Formula & Case & Theory & Remark & Result \\
\hline
pristine W(110) & reaction Hf(NMe2)4 → C8H23HfN4* + H* (by C-H scission; Hf(NMe2)4 = tetrakis(dimethylamido)hafnium) at a full inhibitor layer of (tert-butyl)(dimethylamino)dimethylsilane (bound by SiMe2(tBu)(NMe2) → SiC8H20N* + ½ H2; 2.0 per nm²), less one molecule per cell,, at a gas pressure of 10 Pa, in a 1.48 nm² simulation cell & transition-state theory on optB88-vdW//r2SCAN+rVV10 & not checked against measurements; an unconfirmed saddle; with estimated vibrations & log10(r_net / s⁻¹) per site at 150 °C, competing reactions neglected 1.7; log10(r_net / s⁻¹) per site at 250 °C, competing reactions neglected 0.1; log10(r_net / s⁻¹) per site at 350 °C, competing reactions neglected -1.0 \\
a-HfO₂ surface covered with fluorine at 6.7 atoms/nm² & reaction F* + Hf(NMe2)4 → NMe2* + HfF(NMe2)3 (Hf(NMe2)4 = tetrakis(dimethylamido)hafnium), lateral cell area: 1.19 nm² & optB88-vdW//r2SCAN+rVV10 & r2SCAN+rVV10 missed its lab check on barriers; crowded by its periodic images; one patch of a glass that a learned potential made; the slab has a lower form & transition-state energy relative to the adsorbed state 0.59 eV; apparent barrier (transition state vs. separated reactants) -2.16 eV \\
clean (100)-oriented TiN surface & reaction [C6H5N]H* + Mn(iPr-amd)2 → [C6H5N]Mn(iPr-amd)* + HiPr-amd (Mn(iPr-amd)2 = bis(N,N'-diisopropylacetamidinato)manganese) at a full inhibitor layer of aniline (bound by aniline → C6H6N* + ½ H2; 4.5 per nm²), at a gas pressure of 10 Pa, in a 1.78 nm² simulation cell & transition-state theory on r2SCAN+rVV10 & not checked against measurements; a structure isn't fully relaxed; from a constrained structure, not a true saddle; the final products' energy is unknown; with estimated vibrations & log10(r_net / s⁻¹) per site at 150 °C, competing reactions neglected -56.7; log10(r_net / s⁻¹) per site at 250 °C, competing reactions neglected -46.8; log10(r_net / s⁻¹) per site at 350 °C, competing reactions neglected -40.0 \\
a-SiO₂ with a surface OH coverage of 4.1 per nm² & dicarbonyl(cyclopentadienyl)cobalt adsorbed on a full inhibitor layer of (dimethylamino)trimethylsilane (bound by SiMe3(NMe2) + H* → SiC3H9* + C2H7N; 2.8 per nm²), less one molecule per cell,, lateral cell area: 1.45 nm² & transition-state theory on ωB97M-V//r2SCAN+rVV10 & not checked against measurements; one patch of a glass that a learned potential made; the slab has a lower form; with estimated vibrations & activation energy of non-dissociative desorption at 250 °C (Arrhenius) 0.57 eV; common logarithm of k_des in s⁻¹ for the molecularly adsorbed species leaving intact at 150 °C 10.3; common logarithm of k_des in s⁻¹ for the molecularly adsorbed species leaving intact at 250 °C 11.7; common logarithm of k_des in s⁻¹ for the molecularly adsorbed species leaving intact at 350 °C 12.5 \\
pristine Cu(111) & tricarbonyl(1,3-cyclohexadiene)ruthenium adsorbed on a full inhibitor layer of 3-hexyne (bound by hexyne → C6H9* + ½ H2; 2.7 per nm²), lateral cell area: 1.48 nm² & r2SCAN+rVV10 & - & shortest oxygen–copper distance, from the molecule to the surface 3.00 angstrom; vertical position of the precursor's Ru atom relative to the topmost non-hydrogen atom of the unperturbed layer, positive above 1.8 angstrom; total Bader charge of the adsorbed molecule -0.04 e \\
pristine Ru(0001) & reaction Ru(EtCp)(dmpd) → C14H19Ru* + H* (by C-H scission; Ru(EtCp)(dmpd) = (2,4-dimethylpentadienyl)(ethylcyclopentadienyl)ruthenium) at a full inhibitor layer of ethanol (bound by EtOH → C2H5O* + ½ H2; 5.7 per nm²), less one molecule per cell,, lateral cell area: 1.57 nm² & r2SCAN+rVV10 & the inhibitors move aside, over an unknown barrier & TS bond length of the reacting C–H pair 1.53 angstrom; TS bond length of the reacting H–Ru pair 1.68 angstrom; TS bond length of the reacting C–Ru pair 2.31 angstrom \\